DFT results

α-cristobalite SiO2(101) with 4.9 single silanols per nm², band of the Si-O stretch of OH bonded to Si (mixed with the bend of OH bonded to Si; motion of the slab's own bonds; 9 modes per cell) at the reacting site before the step O-H* + Si(nPr)(OMe)3 → O-Si(nPr)(OMe)2* + MeOH, 1.6 nm² cell by PBEsol (remark: such values missed their lab check in r2SCAN+rVV10) → harmonic vibrational frequency (intensity-weighted average) 911 1/cm